TaIrRuAl (R3m, no. 160) was studied in HSE06, where its calculated band gap equals 0.00 eV. Within mTASK, CaGa₃ (Pm-3m, no. 221) is found to have a calculated band gap of 0.00 eV. Zr₃SeTe₅ (P3m1, no. 156) (-1.6% biaxial strain in the (0001) plane) was studied in rVV10, where its atomic volume equals 29.9 Å³ per atom. NbSe (P6₃/mmc, no. 194) was studied in PBEsol (remark: without LO-TO splitting), where its maximum zone-center phonon frequency (no LO-TO splitting) equals 243 cm⁻¹. Within r2SCAN, Ga₂Al₂N₃Sb (Cm, no. 8) is found to have a wavenumber of the lowest-lying optical phonon at the Brillouin zone centre (negative if imaginary) of 75.38 cm⁻¹. W₂IrRh₅ (Amm2, no. 38) was studied in PBEsol, where its aggregate compressional wave velocity VP equals 5.891 km/s, its polycrystalline shear wave velocity equals 3.235 km/s and its Debye temperature from elastic constants equals 446.2 K. Nb2W5 (R-3m) was studied in HSE06, where its E_f equals -0.06 eV/atom. Ba₂ScVO₆ (Fm-3m, no. 225) was studied in PBEsol, where its atomic volume equals 12.8 Å³ per atom.